Computed values

Cl substituted for Si at the (211) twin boundary of C11b-type MoSi2, area per solute atom of 0.85 nm²
functional: RPBE
remark: not checked against measurements
Rice-Wang change in the work of separation per solute atom (negative if embrittling) (solute left where the cleavage finds it): -2.79 eV

In-Ga-Zn oxide (amorphous, 2:1:3 metal atomic ratio), O atom (bonded to 1 In and 3 Zn; 3.58 Å from the defect) at an O vacancy holding one H (charge +1; as H on metal; the missing O was bonded to 2 In, 1 Ga and 1 Zn; nearest metals In at 2.1 Å, In at 2.3 Å, Ga at 2.3 Å, Zn at 3.0 Å and Zn at 3.4 Å)
functional: r²SCAN
remark: such values missed their lab check; a learned potential made the glass
quadrupole coupling C_Q of ¹⁷O: -1.87 MHz
field-gradient asymmetry η: 0.10

interstitial H near the interface of amorphous Al2O3 on amorphous InGa3Zn2O8, 0.9 Å into the amorphous InGa3Zn2O8 from interface 1, bonded to 1 O at charge +1, bonded to 1 Ga + 1 Zn at charge -1, Fermi level at the VBM of amorphous InGa3Zn2O8, against H2 molecules
functional: HSE06
remark: one site in one model; its depth differs with its charge; not checked against measurements
formation energy (charge -1): 3.94 eV

Ga2Ta3 (space group No. 127), r²SCAN geometry
functional: r2SCAN+SOC
product ρλ of resistivity and mean free path (constant mean free path, along a): 30.4 ×10⁻¹⁶ Ω m²
product ρλ of resistivity and mean free path (constant mean free path, along c): 11.6 ×10⁻¹⁶ Ω m²
product ρλ of resistivity and mean free path (constant mean free path, from the conductivity's mean over directions): 19.7 ×10⁻¹⁶ Ω m²

CCHCHCHCO* → CCHCHCHC* + O* on Rh(111) precovered with 7.9 O/nm², slab cell with a surface area of 1.01 nm²
functional: optB88-vdW//rev-vdW-DF2
remark: not checked against measurements; the layer rearranges into a higher form than its reference, and a lower one may exist; the search may have missed a lower arrangement of the layer
reaction energy (each species adsorbed separately): 0.69 eV

amorphous Ga-Zn oxide (Ga:Zn = 2:1), O atom (bonded to 3 Ga; 3.67 Å from the defect) at an O vacancy (charge +2; the missing O was bonded to 3 Ga; nearest metals Ga at 2.2 Å, Ga at 2.2 Å, Ga at 2.8 Å, Ga at 3.3 Å and Zn at 3.4 Å)
functional: r²SCAN
remark: such values missed their lab check; a learned potential made the glass; includes a lasting rearrangement of the glass
quadrupole coupling C_Q of ¹⁷O: 4.71 MHz
field-gradient asymmetry η: 0.32

N occupying the oxygen site in amorphous 1:2:1 In-Ga-Zn oxide, site: O, original coordination: 3 Ga (1.88, 1.93, 1.98 Å), Fermi level: CBM, reference states: ½N2 and ½O2
functional: DD-PBE0
remark: a learned potential made the glass; not checked against measurements, and a related check on crystals missed; one site in one model
formation energy (charge +1): 5.85 eV

Ga2O3 with an amorphous structure, O atom (neighbours Ga at 1.88 Å (which has 4 O), Ga at 1.89 Å (4 O), Ga at 2.09 Å (4 O); 2.35 Å from the defect) at an O vacancy holding one H (charge 0; as H on metal; the missing O was bonded to 3 Ga; nearest metals Ga at 1.8 Å, Ga at 1.8 Å, Ga at 2.5 Å, Ga at 3.1 Å and Ga at 3.4 Å)
functional: r²SCAN
remark: not checked against measurements; a learned potential made the glass; this form is never the stable one in HSE06
isotropic ¹⁷O hyperfine coupling: -84.0 MHz
principal ¹⁷O hyperfine value (smallest in size): -74.0 MHz
principal ¹⁷O hyperfine value (middle in size): -74.0 MHz
principal ¹⁷O hyperfine value (largest in size): -103 MHz

diamond cubic Si (space group Fd-3m), Zn on Si's site next to interstitial H, net spin 1 μB at charge 0 and 0 μB at charge -1
functional: HSE06
remark: such energies were too low in their lab check
vertical emission energy if radiative (electron capture at charge 0): 0.72 eV
vertical photoionization energy (hole release from charge 0): 0.42 eV

yttrium aluminum garnet (Y3Al5O12), Cl interstitial defect, dopant-favourable growth limit, μ_Cl − μ_Cl(elemental) = -1.2 eV
functional: r2SCAN with HSE06 band edges
remark: a lower state may be missing; the guest may have taken a host atom's site; not checked against measurements
formation energy with Fermi level at valence band top (charge -1): 9.70 eV
formation energy with Fermi level in mid gap: 6.57 eV

missing O atom at the (010) 180° domain wall of ferroelectric orthorhombic Hf0.5Zr0.5O2 (space group Pca2₁), with tetragonal displacements inverted across the wall and no slip of the polar layers, giving local Pbca order, alternating cation planes normal to c, charge state +1, 4-fold coordinated oxygen site at (0.25, 0.25, 0.25) in reduced coordinates of the nonpolar parent, 53 Å² of wall per defect, wall motion taking oxygen across the cation plane
functional: HSE06 on r2SCAN+rVV10 geometries
remark: not checked against measurements
barrier for the same area of wall without the defect: 0.849 eV

gas-phase dissociation GeMe2F2⁺ → GeMeF2⁺ + CH3
functional: ωB97M-V//ωB97X-D3(BJ)
remark: not checked against measurements
dissociation energy at 0 K: 1.21 eV

bare Mo(110), surface Mo atom (bonded to 10 Mo, and to Cl and Ti of the adsorbate; 0.1 Å above the adsorbate-free surface's top heavy atom; one of 3 alike) beside the adsorbed product of the step TiCl3* → TiCl2* + Cl* (earlier: TiCl4 dissociates at its bond to Cl), coverage 0.89 per nm²
functional: r2SCAN ΔSCF on r2SCAN+rVV10 geometries
remark: its lab check passed, but had no case like this; the product may have lower forms
core-level Mo 3d5/2 binding energy (from the Fermi level, calibrated to one measured line): 227.75 eV
core-level Mo 3d5/2 binding-energy shift (relative to the substrate's own line): -0.15 eV
initial-state part of the Mo 3d5/2 shift (relative to the substrate's own line): -0.04 eV
final-state (screening) part of the Mo 3d5/2 shift (relative to the substrate's own line): -0.11 eV

gas-phase dissociation GeMe3(Me-amd) → GeMe2(Me-amd) + CH3, Me-amd: N,N'-dimethylacetamidinato
functional: ωB97M-V//ωB97X-D3(BJ)
remark: not checked against measurements
bond dissociation energy at 0 K: 3.41 eV

wurtzite ZnO (space group P63mc), Ni on Zn's site, charge +1, spin 3/2, about C3v symmetry, nucleus: Ni with 4 O at 1.86 to 1.87 Å, part of the defect and with the most spin
functional: DD-PBE0 on HSE06 geometries
remark: not checked against measurements
quadrupole coupling eQVzz/h of ⁶¹Ni: -2.33 MHz

substrate-free Hf0.5Zr0.5O2 film with a thickness of 6 cation layers, cut parallel to the (010) plane of the polar Pca21 crystal, adsorbate-free, polar along c, Hf and Zr ordered in alternate layers
functional: r2SCAN+rVV10
remark: not checked against measurements
mean bond length in cation layer 1 (counted from the surface, mean of both faces): 2.080 Å
mean bond length in cation layer 2 (counted from the surface, mean of both faces): 2.137 Å
mean bond length in cation layer 3 (counted from the surface, mean of both faces): 2.144 Å

asymmetric 64° grain boundary (-2 1 -15)/(6 -3 5) in D022 Al3Ti
functional: LAK + Landauer transport
remark: the same calculation in r2SCAN missed its lab check on pure metals' clean boundaries; a form of nearly equal energy has another resistance
specific resistance: 2.85 fΩ m²
mean electron reflection probability (incident from the (-2 1 -15) grain): 58.9 %
mean electron reflection probability (incident from the (6 -3 5) grain): 60.3 %
Landauer conductance per area: 0.2088 ×10¹⁵ S/m²

β-Si3N4(0001) functionalized with NH2 at 6.0/nm² and NH at 6.0/nm², band of the rock of CH3 bonded to C (the higher in wavenumber of 2 such; 2 modes per cell) at the reacting site after the step N-H* + Hf(MeCp)2Me(OMe) → N-Hf(MeCp)2(OMe)* + CH4, 1.5 nm² per periodic cell
functional: PBEsol
remark: not checked against measurements; the product may have lower forms
infrared intensity (per cell, field normal to the surface): 4.0 km/mol

TiN (100), bare, reaction Ru(EtCp)2 → C14H17Ru* + H* (by C-H scission, on the surface's metal atoms; Ru(EtCp)2 = bis(ethylcyclopentadienyl)ruthenium) at a full inhibitor layer of 1,3-dimethylimidazol-2-ylidene (bound by IMe → C5H7N2* + ½ H2; 3.4 per nm²), 1.78 nm² surface unit cell, gas-phase pressure of 10 Pa
functional: transition-state theory on optB88-vdW//r2SCAN+rVV10
remark: not checked against measurements; with estimated vibrations
log10 of the reaction probability per collision (250 °C): -15.1

bare Cu(111) surface, full inhibitor layer of ethanol (bound by EtOH → C2H5O* + ½ H2), grafting density 4.7 molecules/nm², 1.48 nm² simulation cell
functional: r2SCAN+rVV10
remark: this method missed its lab check on layers' densities and losses
mean reaction energy per molecule: -0.51 eV
reaction energy of putting back the most weakly held molecule: -0.37 eV

the gas-phase ion-pair formation e⁻ + GaMe3 → GaMe2⁺ + CH3⁻ + e⁻
functional: ωB97M-V//ωB97X-D3(BJ)
remark: not checked against measurements
thermochemical threshold energy at 0 K: 9.06 eV

CH3N* -> CH3* + N* on PtSi(011) with Si termination, in the b < a < c setting
functional: rev-vdW-DF2
remark: not checked against measurements; the surface itself rearranges
reaction energy (each species adsorbed separately): -0.02 eV

B-for-Ta substitution in amorphous Ta4N5, average over sites
functional: r²SCAN
remark: not checked against measurements; a learned potential made the glass
substitution energy (against bulk B and bulk Ta): 1.31 eV

near-interface O vacancy with incorporated NH in model 2 of the a-SiO2/a-InGaZnO4 stack, distance from interface 1 into the amorphous SiO2: 0.4 Å
functional: r²SCAN
remark: one site in one model; includes a wider rearrangement of the stack; not checked against measurements
binding energy (positive if bound) relative to a free NH radical (charge 0 before and after): 5.00 eV
binding energy (positive if bound) relative to a free NH radical (Fermi level at the VBM of amorphous InGaZnO4): 3.51 eV
binding energy (positive if bound) relative to a free NH radical (Fermi level at mid-gap of amorphous InGaZnO4): 5.00 eV
binding energy (positive if bound) relative to a free NH radical (Fermi level at the CBM of amorphous InGaZnO4): 5.00 eV

reaction Ru(acac)2(CO)2* → Ru(CH3C(O)CHC(CH2)O)(acac)(CO)2* + H* on Ru(10-15), acac: acetylacetonate
functional: optB88-vdW//rev-vdW-DF2
remark: this method puts whole depositions too far uphill
reaction energy (each species adsorbed separately): -1.92 eV

amorphous SiO2 with a monoclinic HfO2(001) overlayer, O atom (bonded to 1 Si at 1.65 Å and 2 Hf at 2.11 to 2.44 Å; 1.5 Å from the defect's centre; 0.3 Å into the monoclinic HfO2 from the interface) at an O vacancy (charge +2; 1.8 Å into the monoclinic HfO2 from the interface) in a stack
functional: PBEsol ΔSCF on HSE06 geometries
remark: atoms' shifts narrowly missed their lab check; one small model of the interface; atoms move off their sites
core-level O 1s binding-energy shift (relative to the mean line inside the monoclinic HfO2 without the defect): 1.57 eV
initial-state part of the O 1s shift (relative to the mean line inside the monoclinic HfO2 without the defect): 0.93 eV
final-state (screening) part of the O 1s shift (relative to the mean line inside the monoclinic HfO2 without the defect): 0.64 eV

amorphous phase of InGaZnO4 (270 K/ps quench), In atom (with a share of the trapped electrons; neighbours O at 2.13 and 2.27 Å; H at 2.34 Å; nearest metal Zn at 2.58 Å; 2.34 Å from the defect) at an O vacancy holding one H (charge -1; as H on metal; the missing O was bonded to 2 In and 2 Zn; nearest metals Zn at 1.7 Å, Zn at 1.9 Å, In at 2.7 Å, In at 2.7 Å and Ga at 3.2 Å)
functional: HSE06 on r2SCAN geometries
remark: such values missed their lab check, which had only other elements; a learned potential made the glass; metals trap two of the electrons, and in HSE06 such forms are almost never as stable as charge +1; includes a lasting rearrangement of the glass
quadrupole coupling C_Q of ¹¹⁵In: -585 MHz
field-gradient asymmetry η: 0.39

Al3Sc (space group Pm-3m), Al on Sc's site paired with one Sc vacancy
functional: r²SCAN
remark: not checked against measurements
binding energy (positive if they attract) (Sc vacancy and Al on Sc's site): 0.01 eV

ZrO2 with the monoclinic P21/c structure and 3.12% cationic substitution by Sn, stress-free, Zr31SnO64 SQS supercell, one configuration
functional: HSE06
remark: not checked against measurements
mean optical permittivity: 4.51

initially bare (110)-oriented InP after a surface uptake of 4.1 × 10¹⁴ HF/cm², 1.47 nm² slab cell
functional: r2SCAN+rVV10
remark: a rebuilt layer, which a real surface needn't reach; this method missed its lab check on level shifts
shift of the vacuum level from the unmodified surface (against the potential deep in the slab): 0.14 eV

a free-standing (112) film of 8 cation layers cut from tetragonal (P42/nmc) ZrO2, indexed on a 3.6 × 3.6 × 5.2 Å cell, with 3 × (O replaced by 2 F) on each face per 37 Å² cell
functional: r2SCAN+rVV10
remark: the same calculation in HSE06 missed its lab check; it may have no barrier to the lower form; only metastable; the k-mesh can miss a band edge
ionisation energy (from the bulk band edge, mean of both faces): 9.84 eV

wurtzite MgSe, 180° domain wall, (10-10) wall plane, IDB* boundary on {10-10}, +3% equibiaxial strain ⊥ c
functional: PBEsol
remark: not checked against measurements
wall energy: 53.1 mJ/m²
barrier for the whole wall to move one step: 105.2 mJ/m²
change in polarization across the wall: 87.7 μC/cm²